Computed values

transition state of the gas-phase reaction Ru(C2H5)Cp(CO) + Si(OH)(NH2)3 → RuH(OSi(NH2)3)(C2H5)Cp(CO), singlet path; second reactant: a molecular model of a silanol on nitride; surface modeled: silicon nitride; ωB97X-D3(BJ); length of the breaking H–O bond: 1.46 Å; MBO(H–O) for the breaking bond: 0.21; bond-forming Ru···H distance: 1.59 Å; Mayer bond index for the forming Ru-H bond: 0.64; bond-forming Ru···O distance: 2.12 Å; Mayer bond index for the forming Ru-O bond: 0.45